Calculated properties

* N5 Ta4 in I4/m, face: (1 1 0): DFT-r2SCAN contribution of {110} to the surface area of the equilibrium crystal shape (ECS) 0.0 %